Computed values

Crystal  Space group  System  Method  Remark  Result
clean NiAl(110) surface  -  etch step HF(g) → F (on 1 Al) + H (on 1 Al and 2 Ni) (HF breaking its H-F bond), surface unit cell of 0.92 nm²  RPBE//r²SCAN+rVV10  not checked against measurements  activation energy from the adsorbed state 0.21 eV; saddle-point energy relative to the separated reactants 0.25 eV; activation barrier in the reverse direction 1.22 eV; overall barrier (largest rise from any state to a later one) 0.25 eV
m-HfO2  -  As dopant on an O site, O site surrounded by 4 Hf atoms averaging 2.20 Å away, m_tot(q = +5) = 0 μB, m_tot(q = +4) = 1 μB, q = +5 not in its ground-state configuration  r2SCAN  it has rearranged away from the named sites; one charge is never the lowest (negative U); an unsure charge correction; this method missed its lab check  (+5/+4) defect level above the top of the valence band 0.71 eV; (+5/+4) defect level below the bottom of the conduction band 3.87 eV
interstitial H near the interface of monoclinic HfO2(001) on amorphous SiO2  -  2.3 Å into the monoclinic HfO2 from interface 2, bonded to 1 O at charge +1, bonded to 2 Hf at charge -1  HSE06  one site in one model  net magnetic moment (spin only) in charge state 0 1 μ_B; H–Hf bond length, the shortest bond of the H atom, in charge state 0 2.14 Å; IAO charge of the H atom, charge state 0 0.02 e; max. Hirshfeld spin per atom (H, q = 0) 0.37 μ_B
otherwise H-covered Ge(001) with a (2×1) reconstruction  -  reaction Ge2H6(g) → GeH3* + GeH3* (dissociative adsorption; GeH3 goes to the Ge atom and GeH3 to the Si atom) at the two atoms of one dimer (bare Ge and bare Si), surface cell area 2.56 nm²  RPBE//r²SCAN+rVV10  r2SCAN+rVV10 missed its lab check on barriers  activation energy from the adsorbed state 0.65 eV; ΔE_TS with reactants at infinite separation as reference 0.84 eV; overall energy barrier (largest rise from any state to a later one) 0.84 eV
(111)-oriented silicon in which every top surface atom carries one F atom  -  etch step (*Si)3SiF + H2O(g) → (*Si)2SiF(OH) + *SiH (H2O breaking the Si-Si back bond), 1.15 nm² supercell  r²SCAN+rVV10  -  r(Si–O) (newly formed bond, product) 1.65 Å; r(Si–H) (newly formed bond, product) 1.50 Å
interstitial B at the Σ9 (114)[1-10] symmetric tilt grain boundary in bcc Mo  -  one B atom per 0.21 nm² of boundary, pulled along its normal at 0 K with the lateral lattice held, 36-site bicrystal 4.5 Å across at its narrowest with boundaries 14 Å apart  r2SCAN  not checked against measurements  change in ideal tensile strength relative to the clean grain boundary 47.5 %
aqueous [Co(N2H4)(H2O)5]²⁺  -  octahedral, quartet, ligand bound by 1 amine N; ligand, in any protonation state: hydrazine  B3LYP-D4/C-PCM with 12 explicit outer waters  -  ⟨r(Co–N_amine)⟩ 2.156 Å; mean bond length ⟨Co–O_w⟩ 2.153 Å; number of hydrogen bonds accepted from the solute by outer-shell water molecules 11; number of solute–outer water hydrogen bonds with the solute as acceptor 5
a 5-atom Cu cluster on α-cristobalite SiO2(101) with 4.9 Si-H per nm²  -  unreacted with the surface  r²SCAN+rVV10  this method missed its lab check; rests on an intact structure that is metastable against reacting with the surface; the program warned about an electronic state; the flat form may be barely stable, or a saddle; the flat form isn't level  energy of the heaped or upright form less the flat-lying form -0.86 eV
TS(WOCl4 + SiHCl3 → WO(SiCl3)Cl3 + HCl, gas-phase silylation)  -  on the singlet surface  ωB97X-D3(BJ)  -  interatomic distance R(H-Cl) of the incipient bond 1.62 Å; BO_Mayer(H–Cl) of the forming bond 0.36
MoSi2  I4/mmm  C11b phase, under uniaxial compressive stress along [001]  r2SCAN  -  lateral strain normal to both the load axis and [100] at 0.8% axial compression 0.1 %; lateral strain normal to both the load axis and [100] at 2% axial compression 0.4 %; lateral strain normal to both the load axis and [100] at 4% axial compression 0.7 %; lateral strain normal to both the load axis and [100] at 6% axial compression 1.1 %; lateral strain normal to both the load axis and [100] at 8% axial compression 1.6 %; lateral strain normal to both the load axis and [100] at 10% axial compression 2.1 %
amorphous In2O3  -  O atom (bonded to 4 In; 3.93 Å from the defect) at an O vacancy holding two H (charge +2; as one H on metal and a hydroxyl; the missing O was bonded to 4 In; nearest metals In at 2.0 Å, In at 2.3 Å, In at 2.4 Å, In at 3.0 Å and In at 3.7 Å)  LAK on r²SCAN geometries  such values missed their lab check; a learned potential made the glass  nuclear quadrupole coupling constant C_Q of ¹⁷O 2.61 MHz
surface decomposition of AlClI* to AlCl* + I* on the Al termination of Al3Ta(110)  -  -  RPBE//rev-vdW-DF2  -  activation barrier relative to the adsorbed reactant 0.47 eV
low-density non-crystalline InGaZnO4 (mass density 5.24 g/cm³)  -  In atom (bonded to 5 O; 3.69 Å from the defect) at interstitial H (charge -1; as H on metal; nearest metals Ga at 1.6 Å, Ga at 1.8 Å, Ga at 2.6 Å, Zn at 2.7 Å and Zn at 3.4 Å)  HSE06 on r²SCAN geometries  such values missed their lab check, which had only other elements; a learned potential made the glass; usually not the lowest form at this charge  ¹¹⁵In quadrupole coupling C_Q (eQV_zz/h) -269 MHz
BaH⁺ + H + 2e⁻ channel in electron ionization of gaseous BaH2  -  -  CCSD(T)//ωB97X-D3(BJ)  not checked against measurements  thermochemical threshold at 0 K 7.16 eV
gas-phase dissociation MoCp(NH2)2 → MoCp(NH2) + NH2  -  -  PBE0-D3(BJ)//ωB97X-D3(BJ)  not checked against measurements; a ground state's spin is unsure  energy required to break the bond at T = 0 K 3.13 eV
clean TiN(100) surface  -  surface Ti atom (bonded to 5 N, and to Cl of the adsorbate; 0.1 Å below the adsorbate-free surface's top heavy atom; one of 3 alike) beside intact adsorbed SiHCl3, 0.86 nm⁻² coverage  RPBE ΔSCF on r²SCAN+rVV10 geometries  its lab check passed, but had no case like this; its calibration, in a metal, may not carry over; at best metastable, as a reacted form is lower  Ti 2p3/2 core-level binding energy relative to E_F (calibrated against one experimental peak) 454.74 eV
polar o-phase (Pca21) Hf0.5Zr0.5O2 (101) film with 5 layers of metal ions and vacuum on both sides  -  adsorbate-free, polar along c, Hf and Zr ordered in alternate layers  one-shot HSE06 on r²SCAN+rVV10 orbitals and geometries  not checked against measurements; it may have no barrier to the lower form; only metastable; the k-mesh can miss a band edge  electron affinity from the bulk CBM at the positive polar surface 1.27 eV; electron affinity E_vac − E_C (bulk E_C, surface with negative bound polarization charge) 2.30 eV
wurtzite BeO  -  B dopant on a Be site, global-minimum configuration found for each charge state  HSE06  not checked against measurements  formation energy relative to the unstrained crystal at -1.5% hydrostatic volume strain, charge +1, Fermi energy at the valence band edge -50 meV; formation energy relative to the unstrained crystal at +1.5% hydrostatic volume strain, charge +1, Fermi energy at the valence band edge 48 meV; E_form(ε_biax = -2%) − E_form(ε_biax = 0), (001) plane, q = +1, E_F = E_V -101 meV; E_form(ε_biax = +2%) − E_form(ε_biax = 0), (001) plane, q = +1, E_F = E_V 197 meV; formation enthalpy change of the defect in charge state +1 with uniaxial loading along [100] to -1% strain, preferred orientation, Fermi energy at the valence-band edge -24 meV; formation enthalpy change of the defect in charge state +1 with uniaxial loading along [100] to +1% strain, preferred orientation, Fermi energy at the valence-band edge 40 meV
amorphous mixed oxide of indium, gallium and zinc in the atomic proportions 1:1:2  -  O atom (bonded to 1 In, 1 Ga and 1 Zn; to 1 In, 1 Ga and 2 Zn without the defect; 3.25 Å from the defect) at interstitial H (charge -1; as a hydroxyl; nearest metals Ga at 2.4 Å, In at 2.6 Å, Zn at 2.9 Å, Ga at 3.1 Å and Ga at 3.3 Å)  r2SCAN  such values missed their lab check; a learned potential made the glass; metals trap two of the electrons, and in HSE06 such forms are almost never as stable as charge +1; includes a lasting rearrangement of the glass; the sign means little, as η is near 1  nuclear quadrupole coupling constant C_Q of ¹⁷O 4.31 MHz; electric field gradient asymmetry parameter 0.99
Ta(NH2)Cl5* decomposition to TaCl5* and NH2* over the N-terminated (10-11) facet of epsilon-TaN  -  -  rev-vdW-DF2  this method missed its lab check; further bonds break past the saddle  activation barrier relative to the adsorbed reactant 0.53 eV
rutile TiO2  -  (001) film strained 25% of the way to the lattice of SnO2, space group P42/mnm, the ideal rutile cell's axes a ≤ b  LDA  not checked against measurements  cell parameter a 4.595 Å; cell length b 4.595 Å; cell length c 2.902 Å; V_cell/Z 30.63 Å³
indium gallium oxide (amorphous, 3 In per 1 Ga)  -  O atom (of a hydroxyl; neighbours In at 2.19 Å (which has 6 O), In at 2.29 Å (6 O), In at 2.33 Å (6 O); H at 0.992 Å; 0.99 Å from the defect) at interstitial H (charge +1; as a hydroxyl; nearest metals In at 2.7 Å, In at 2.8 Å, In at 2.8 Å, In at 3.0 Å and In at 3.0 Å)  LAK ΔSCF on r²SCAN geometries  a learned potential made the glass; includes a lasting rearrangement of the glass; without the cell's charged background, about 0.2 eV higher per unit of positive charge  oxygen 1s core-level binding energy minus its mean value in the film without defects 1.13 eV
beta-Si3N4  -  O–O complex (O(N)–O(i)), global-minimum configuration found for each charge state  HSE06  not checked against measurements  relaxation volume (charge state -3, electron reservoir at the VBM) 5.3 Å³; relaxation volume in charge state -3 with the Fermi level at the conduction band minimum -1.4 Å³; dΔE_f/dε for (001) in-plane biaxial strain (positive in tension), q = -3, ε_F = 0 at the VBM -180 meV/%; strain derivative of the defect formation energy for uniaxial stress along [100] (tensile strain positive), charge state -3, E_F at the VBM, minimum over defect orientations -131 meV/%; strain coefficient of the formation energy (tension positive) for uniaxial loading along [100] with free lateral relaxation, most positive over orientations, charge -3, Fermi level at E_V 60 meV/%
rhombohedral BaTiO3  R3m  Cr on Ti's site  r2SCAN  this charge state isn't settled  d_NN(Cr–O) at q = +2 1.69 Å; displacement of Cr from the lattice site in charge state +2 0.15 Å; d_NN(Cr–O) at q = +1 1.76 Å; displacement of Cr from the lattice site in charge state +1 0.12 Å; d_NN(Cr–O) at q = -1 2.01 Å; displacement of Cr from the lattice site in charge state -1 0.10 Å
Hf0.5Zr0.5O2 (polar orthorhombic Pca2₁) doped with Mg on 3.12% of the cation sublattice and charge-balanced by vacancies on 1.56% of O sites  -  in-plane lattice fixed to the polar phase's (111) plane at +2% biaxial strain, most stable orientation of this phase, one Zr16Hf15MgO63 special quasirandom structure  r²SCAN+rVV10  -  average Bader charge per Mg atom 1.77 e; average Bader charge per Hf atom 2.73 e; average Bader charge per Zr atom 2.69 e; average Bader charge per O atom -1.36 e
single Co adatom on Ru(0001) with Mn in a quarter of its top layer  -  -  RPBE  the same calculation in r2SCAN+rVV10 missed its lab check on metal adatoms; the added element's arrangement is assumed  adatom adsorption energy, E_ads = E(slab+atom) − E(slab) − E(atom) -3.646 eV
gaseous RhH2F  -  name: fluorodihydridorhodium  PBE0-D3(BJ)//ωB97X-D3(BJ)  not checked against measurements  vertical detachment energy (VDE) of the anion 2.73 eV
alpha-Al2O3  -  Zn dopant on an Al site, charge 0, spin 1/2, about C1 symmetry, nucleus: O with 3 Al at 1.85 to 1.96 Å and 1 Zn at 1.92 Å, 3.94 Å from the atom with the most spin  HSE06  -  smallest-magnitude principal value of the ¹⁷O hyperfine tensor 2.50 MHz; intermediate-magnitude principal value of the ¹⁷O hyperfine tensor 2.61 MHz; largest-magnitude principal value of the ¹⁷O hyperfine tensor -85.2 MHz; core contribution to the ¹⁷O Fermi contact term 24.4 MHz
anatase-phase TiO2 in which 1 Al and 1 Sb replace Ti atoms in a cell of 16 formula units  -  most stable configuration found, fully relaxed cell, orthorhombic Pmm2  r²SCAN+rVV10  not checked against measurements  mean Ti–X distance (X = bonded atom) 1.944 Å; effective CN of Ti atoms 5.9; mean Al–X distance (X = bonded atom) 1.910 Å; effective CN of Al atoms 6; mean Sb–X distance (X = bonded atom) 1.967 Å; effective CN of Sb atoms 6
V_O with added F near the a-HfO2/a-In3GaZn2O8 interface  -  distance from interface 1 into the amorphous HfO2: 2.0 Å  HSE06  one site in one model; a lower structure may be missing; not checked against measurements  binding energy of F relative to a free F atom (positive if bound), Fermi level at the VBM of amorphous In3GaZn2O8 2.18 eV; energy required to remove the F atom to a free atom, with the Fermi level at midgap of amorphous In3GaZn2O8 3.31 eV; F binding energy with E_F at the conduction band edge of a-In3GaZn2O8 (free-atom reference, positive = bound) 4.44 eV
HfI4 on an amorphous Si2N2O substrate functionalized with NH2 (1.7/nm²), OH (3.4/nm²) and NH (3.4/nm²)  -  non-dissociative adsorption, θ = 0.85 nm⁻²  r²SCAN+rVV10  one small patch, and a learned potential made the glass; the surface is metastable, as it has a lower form; a bond of the surface opens  shortest bond from adsorbate Hf to surface O 2.03 Å; shortest N-H···I hydrogen bond length, from surface H to acceptor I 2.93 Å; largest adsorption-induced change in Hf-I bond length 0.154 Å
formation of CH4* and Al* from Al(CH3)* and H* on the Al-terminated RuAl (100) facet  -  -  harmonic transition-state theory on r²SCAN+rVV10//rev-vdW-DF2  the same calculation in rev-vdW-DF2 missed its lab check on barriers  log₁₀(k_−1/s⁻¹), reverse step, per site with θ = 1 for each reacting adsorbate, T = 300 °C -3.0